Simulation summary

[r²SCAN+rVV10] Zr3ReAl3Si2 (space group P-62m): heat of formation = -0.6 eV per atom
[rev-vdW-DF2] BiN2F5 (space group Immm): heat of formation = -1.4 eV per atom
[DFT (LDA)] LaPt12B6 (space group R-3m) (remark: doubtful: it includes the strain energy of another functional's geometry): heat of formation = -0.3 eV per atom
[PET-OMat-S+D3(BJ) (machine-learned potential)] LaScH2I4 (space group C2/m): heat of formation = -1.4 eV per atom
[PET-MAD-S 1.6 (machine-learned potential)] GePoTe (space group P21/m) (remark: doubtful: it includes the strain energy of another functional's geometry): heat of formation = 0.1 eV per atom
[DFT (LDA)] HfMnCoPt (space group Pmmm): heat of formation = -0.4 eV per atom
[rMS-RPBEl] SrFe2HfO6 (space group P-6m2) (remark: doubtful: it includes the strain energy of another functional's geometry): heat of formation = -1.5 eV per atom
[DFT-PBEsol] Ca3CrO6 (space group R3): heat of formation = -2.5 eV per atom